DFT results

compound	symmetry	system	functional	result
HfTaN2	Amm2, orthorhombic	uniaxial strain ε = +1% along [001]	GGA-PBEsol	longest distance from Hf to its first shell of neighbours 2.264 Å; mean transverse strain -0.227 %
Hf2ZrTiO8	Cmm2, orthorhombic	uniaxial strain ε = -2% along [100]	GGA-PBE	longest distance from Hf to its first shell of neighbours 2.118 Å; mean transverse strain 0.324 %
hafnium zirconate	P21, monoclinic	biaxial ε_∥ = +1.6%, (100) plane	GGA-PBE	longest distance from Hf to its first shell of neighbours 2.322 Å; strain normal to the (100) plane -1.155 %
HfSnO4	P21/m, monoclinic	biaxial ε_∥ = +1%, (010) plane	GGA-PBEsol	longest distance from Hf to its first shell of neighbours 2.351 Å; strain normal to the (010) plane -0.767 %